First-principles data

## Mn3C2 in R-3c, interstitial Be
r²SCAN results
interstitial beryllium binding energy: -1.08 eV
volume change on inserting one Be atom: 3.6 Å^3
change in total magnetic moment of the cell on adding one Be atom: -1.4 μ_B

## Ba<sub>2</sub>Y<sub>2</sub>O<sub>5</sub> in C2/m, beryllium at an interstitial site
r²SCAN results
remark: may include the filling of a band
interstitial beryllium binding energy: -1.99 eV

## Sc<sub>3</sub>MoN<sub>4</sub> in P2/c, beryllium at an interstitial site
r²SCAN results
interstitial beryllium binding energy: -2.83 eV
volume change on inserting one Be atom: 8.4 Å^3
change in total magnetic moment of the cell on adding one Be atom: 1.99 μ_B

## Ti<sub>5</sub>TaC<sub>5</sub> in C2/m, beryllium at an interstitial site
r²SCAN results
interstitial beryllium binding energy: -1.55 eV
volume change on inserting one Be atom: 5.3 Å^3
change in total magnetic moment of the cell on adding one Be atom: 0.00 μ_B

## InGaN<sub>2</sub> in Pmc2<sub>1</sub>, beryllium at an interstitial site
r²SCAN results
interstitial beryllium binding energy: -1.93 eV
volume change on inserting one Be atom: 13.4 Å^3
change in total magnetic moment of the cell on adding one Be atom: 0.00 μ_B

## D8m V<sub>5</sub>Si<sub>3</sub>, beryllium at an interstitial site
r²SCAN results
interstitial beryllium binding energy: -1.67 eV
volume change on inserting one Be atom: 10.4 Å^3
change in total magnetic moment of the cell on adding one Be atom: 0.00 μ_B

## Sr<sub>4</sub>Bi<sub>6</sub>O<sub>19</sub> in I23, beryllium at an interstitial site
r²SCAN results
remark: may include the filling of a band, with the framework broken
interstitial beryllium binding energy: 3.73 eV

## CoNi<sub>7</sub>Si<sub>8</sub> in P-1, beryllium at an interstitial site
r²SCAN results
remark: sensitive to the k-mesh
interstitial beryllium binding energy: -0.75 eV

## TaRu<sub>3</sub> in P-6m2, beryllium at an interstitial site
r²SCAN results
remark: with the framework broken
interstitial beryllium binding energy: -1.22 eV

## Co13Ir2 in P-1, interstitial Be
r²SCAN results
interstitial beryllium binding energy: -1.41 eV
volume change on inserting one Be atom: 6.8 Å^3
change in total magnetic moment of the cell on adding one Be atom: -0.92 μ_B

## Sc<sub>5</sub>Ni<sub>4</sub>Si<sub>6</sub> in Immm, beryllium at an interstitial site
r²SCAN results
interstitial beryllium binding energy: -1.41 eV
volume change on inserting one Be atom: 7.3 Å^3
change in total magnetic moment of the cell on adding one Be atom: 0.00 μ_B

## Ni<sub>5</sub>Si<sub>2</sub> in Cccm, beryllium at an interstitial site
r²SCAN results
remark: with the framework broken
interstitial beryllium binding energy: -0.02 eV

## α-MgPd<sub>3</sub>, beryllium at an interstitial site
r²SCAN results
interstitial beryllium binding energy: 0.89 eV
volume change on inserting one Be atom: 12.4 Å^3
change in total magnetic moment of the cell on adding one Be atom: 0.00 μ_B

## Hf<sub>2</sub>Al<sub>3</sub>C<sub>4</sub> in P6<sub>3</sub>/mmc, beryllium at an interstitial site
r²SCAN results
interstitial beryllium binding energy: -2.42 eV
volume change on inserting one Be atom: 5.7 Å^3
change in total magnetic moment of the cell on adding one Be atom: 0.00 μ_B

## wurtzite GaN in P63mc, interstitial Be
r²SCAN results
interstitial beryllium binding energy: -4.96 eV
volume change on inserting one Be atom: 10.7 Å^3
change in total magnetic moment of the cell on adding one Be atom: 0.00 μ_B

## InGaO2 in R-3m, interstitial Be
r²SCAN results
remark: may include the filling of a band
interstitial beryllium binding energy: 0.13 eV